When the splitting of adsorbed SiClN(C(CH3)(NCH3))(CH3) into surface-bound SiCl and N,N'-dimethylacetamidinate fragments on the CoSi2(110) face terminated by both cobalt and silicon (Me-amd: N,N'-dimethylacetamidinate) is calculated with rev-vdW-DF2, the length of the breaking N-Si bond in the transition state is 2.18 Å, the imaginary frequency of the transition state (magnitude, rigid slab) is 131 cm⁻¹, the total net Bader charge of the adsorbed species in the TS geometry is -0.54 e and the ZPE difference between transition state and initial state is 0.01 eV.
When SiIN(CH3)2(ads) → N(CH3)2(ads) + SiI(ads) on Mo5Si3(110) with Si termination is calculated with rev-vdW-DF2, the length of the breaking N-Si bond in the transition state is 2.50 Å, the imaginary frequency of the transition state (magnitude, rigid slab) is 133 cm⁻¹, the total net Bader charge of the adsorbed species in the TS geometry is -0.58 e and the ZPE difference between transition state and initial state is -0.01 eV.
When SiH3N(CH3)2* → N(CH3)2* + SiH3* on tetragonal WSi2(112) (Si-terminated) with 18.5 W/nm² preadsorbed (1.24 nm² cell) is calculated with rev-vdW-DF2 (remark: the barrier may be too high, as the path starts above the reactants' lowest state; the layer is metastable; further bonds break past the saddle), the length of the breaking N-Si bond in the transition state is 2.23 Å, the imaginary frequency of the transition state (magnitude, rigid slab) is 161 cm⁻¹, the total net Bader charge of the adsorbed species in the TS geometry is -0.93 e and the ZPE difference between transition state and initial state is -0.04 eV.